Calculated properties

With revPBE+D3(BJ), we obtain for ZnO (F-43m) (at 3 GPa) an electron band mass of 0.15 mₑ. Experiment gives ZnO (phase not stated) at ambient pressure an electron mass of 0.24 m_e (single crystal, bare mass, above LO phonon frequency, Faraday effect).
With DFT-PBEsol, we obtain for ScGaN₂ (P3m1) (+2% (0001) biaxial strain, out-of-plane dimension fixed) an electron band mass of 0.20 mₑ.
With DFT-PBEsol, we obtain for zinc-blende CdTe (F-43m) an electron band mass of 0.05 mₑ. Experiment gives it an electron mass of 0.092 m_e (bare mass, polaron effect removed, cyclotron resonance).
Calculations on InAl₂P₂As (I-4m2) (in the GaAl₂P₂As lattice) with DFT (LDA) yield an electron band mass of 0.31 mₑ.